Calculated properties

Crystal & Space group & Functional & Electronic density of states near the Fermi level (within about 0.4 eV) [states/eV per atom] & DOS spin polarization near E$_F$ [%] & Largest local magnetic moment (spin contribution) [μB] \\
\hline
tetragonal Fe$_5$Co$_2$Ni & I4/mmm & PBEsol & 0.911 & -53.37 & 2.652 \\